crystal	symmetry	case	theory	remark	result
zinc tin trioxide (ZnSnO3)	Amm2	-	AM05+U	doubtful	mh* (harmonic average over directions) 1.447 m_e
Sn2GeSi	I-42d	-	vdW-DF-cx	-	ΔEf 0.1 eV atom⁻¹
InGa2TeSe2	P3m1	-	rVV10	-	arithmetic mean of the Voigt and Reuss shear moduli 15.50 GPa; aggregate Young's modulus Y (VRH) 39.40 GPa; elastic modulus C11 68.92 GPa; elastic modulus C12 20.33 GPa; elastic modulus C13 14.15 GPa; elastic modulus C33 36.98 GPa
ScCoIr2B2	Cccm	(010) plane strained biaxially by +2%	GGA-PBEsol	-	density of electronic states g(E) within roughly 0.4 eV on either side of the Fermi level 0.474 states/eV per atom; total energy per atom referenced to zero strain 13.58 meV per atom; average in-plane normal stress (+ tensile, − compressive) 8.880 GPa
Sr2SnTe3	Immm	-	r2SCAN meta-GGA	-	conduction-band effective mass 0.15 m_e
TiAlC2	P4/mmm	with the lattice vectors of HfAlC2	GGA-PBEsol	-	density of electronic states g(E) within roughly 0.2 eV on either side of the Fermi level 0.558 states/eV per atom; Fermi-surface average of vF 4.181 10⁵ m/s; directionally averaged bare plasma frequency 5.138 eV; basal-plane Drude plasma energy ħω_p 4.935 eV; free-carrier plasma energy in the c direction 5.522 eV; orientation-averaged ρλ product 8.717 10⁻¹⁶ Ω m²
Mg2YAg	F-43m	-	optPBE-vdW	-	elastic modulus C44 33.57 GPa; Hill-averaged Poisson ratio 0.318; polycrystalline longitudinal sound velocity 4.194 km/s; speed of sound (shear waves, polycrystal) 2.166 km/s; Debye temperature from elastic constants 255.6 K
Li6YLuBi4	C2/m	-	GGA-PBEsol	-	atomic volume 22 Å3/atom
MgIn2Se2S2	P1	-	HLE17	-	conduction-band effective mass 0.31 m_e
Hf2RuAu	Fm-3m	on the lattice of Hf2RuCu	WC+SOC	-	calculated electronic band gap 0.0 eV
V3MoS5Se3	P3m1	-	rVV10	-	ΔEf -0.9 eV atom⁻¹
NiTa2O6	C2/m	-	GGA-PBEsol	doubtful	mh* (harmonic average over directions) 1.641 m_e
TaWS4	P1	-	rVV10	-	atomic volume 19 Å3/atom
La6Ga2NO	Fm-3m	-	DFT-LDA	doubtful	density of electronic states g(E) within roughly 0.2 eV on either side of the Fermi level 0.529 states/eV per atom
WMoSn	I4/mmm	(001) plane strained biaxially by +1%	r2SCAN meta-GGA	-	εzz (z normal to the (001) plane) -0.725 %
YLu3Zn2In2	I4mm	-	rev-vdW-DF2	-	density of electronic states g(E) within roughly 0.4 eV on either side of the Fermi level 0.636 states/eV per atom
cupric molybdate-III	-	-4.5% biaxial (010) strain at constant perpendicular cell length	HSE06 hybrid DFT	not the ground state	total magnetic moment per atom 0.2 μB/atom
V2AlC MAX phase	P63/mmc	+1.5% uniaxial strain along [1-100]	GGA-PBEsol	-	density of electronic states g(E) within roughly 0.2 eV on either side of the Fermi level 0.557 states/eV per atom; total energy per atom referenced to zero strain 2.613 meV per atom; applied uniaxial stress (σ > 0 for tension) 4.717 GPa
CuAgZnSiSe4	I-4	-	r2SCAN meta-GGA	-	minimum optical phonon frequency ω_min at the Γ point (imaginary modes negative) 47.25 cm-1
Ga2Si4O11	P-1	-	rVV10	-	conduction-band effective mass 0.48 m_e
Nb2Mo3	C2/m	-	PET-OMat-S (machine-learned potential)	-	incompressibility 220 GPa
InAl2P3	I-4m2	at 6 GPa	r2SCAN meta-GGA	-	cell parameter a 3.885 Å; lattice parameter c 16.48 Å; density 3.494 g/cm3; average nearest-neighbor distance ⟨dNN⟩ 2.354 Å; minimum first-shell coordination distance d_min of P 2.326 Å; first-shell P bond distance (max.) 2.477 Å
PbZnHg2S4	I-42m	-	DFT-LDA	-	conduction-band effective mass 0.38 m_e
MgZn3S2Se2	R3m	+1% axial strain in the [0001] direction	r2SCAN meta-GGA	-	atomic volume 22 Å3/atom
ScPt2Ni	P4/mmm	-	r2SCAN meta-GGA	without LO-TO splitting	highest phonon wavenumber at q = 0 (without LO–TO splitting) 261 cm-1
In3AlAs4	R3m	+1.6% axial strain in the [11-20] direction	PET-OMat-S+D3(BJ) (machine-learned potential)	-	minimum optical phonon frequency ω_min at the Γ point (imaginary modes negative) 34.07 cm-1
ZnAlBTe4	I-4	-	B1WC	-	atomic volume 27 Å3/atom
BaIrTe	P-6m2	-	optB86b-vdW	-	atomic volume 28 Å3/atom
YSc3O8	Cm	(010) plane strained biaxially by -0.8%	r2SCAN meta-GGA	without LO-TO splitting	highest phonon wavenumber at q = 0 (without LO–TO splitting) 955 cm-1
Ni2Al	Cmc21	pressurized to 5 GPa	EAM (force field)	-	minimum optical phonon frequency ω_min at the Γ point (imaginary modes negative) 74.77 cm-1
CoRh2Ni	I-4m2	with the lattice vectors of CoRh2Pt	GGA-PBEsol	without LO-TO splitting	highest phonon wavenumber at q = 0 (without LO–TO splitting) 196 cm-1
VTaRh6	P4/mmm	-	PET-MAD-S 1.6 (machine-learned potential)	-	atomic volume 14 Å3/atom